First-principles data

crystal & system & theory & remark & result \\
\hline
a 3-atom Pt cluster on a free monolayer of MoS2, with one top S in 16 missing & lowest form found, unreacted with the surface & rev-vdW-DF2 & the same calculation in r2SCAN+rVV10 missed its lab check; the program warned about an electronic state & cluster binding energy per atom with respect to atoms in vacuum (> 0 if bound) 4.52 eV \\
cluster of 4 Rh atoms on the bare monoclinic HfO2(-111) surface & putative global minimum, unreacted with the surface & HSE06+D3(BJ)//r2SCAN+rVV10 & the same calculation in r2SCAN+rVV10 missed its lab check & cluster binding energy per atom with respect to atoms in vacuum (> 0 if bound) 3.17 eV; fragmentation energy into adsorbed clusters of 2 and 2 atoms 0.89 eV \\
Sn_4 on α-cristobalite SiO2(101) with 4.9 F/nm² & putative global minimum, unreacted with the surface & GGA-PBEsol & the same calculation in r2SCAN+rVV10 missed its lab check; the program warned about an electronic state & cluster binding energy per atom with respect to atoms in vacuum (> 0 if bound) 2.53 eV \\
2-atom Pt nucleus on a Cu(111) substrate & putative global minimum, unreacted with the surface & GGA-PBEsol & the same calculation in r2SCAN+rVV10 missed its lab check; the program warned about an electronic state & cluster binding energy per atom with respect to atoms in vacuum (> 0 if bound) 5.19 eV \\
3-atom Pt cluster adsorbed on H-passivated Si(100)-2×1, one H bonded to every dimer atom & lowest-energy structure found, surface reactions included & rev-vdW-DF2 & the same calculation in r2SCAN+rVV10 missed its lab check; may include a change of the surface itself; it reacts with the surface, and a lower structure may well be missing; the program warned about an electronic state & cluster binding energy per atom with respect to atoms in vacuum (> 0 if bound) 5.54 eV \\
a 4-atom In cluster on bare TiN(111), ending in Ti & lowest form found, unreacted with the surface & RPBE & the same calculation in r2SCAN+rVV10 missed its lab check; a larger cell may hold a lower, longer shape; the slab's magnetism may be an artefact & cluster binding energy per atom with respect to atoms in vacuum (> 0 if bound) 2.77 eV; fragmentation energy into adsorbed clusters of 2 and 2 atoms 0.50 eV \\